1. orthorhombic TaY₃S₇ (Cmcm, orthorhombic): DD-PBE0 calculated smallest direct gap 1.532 eV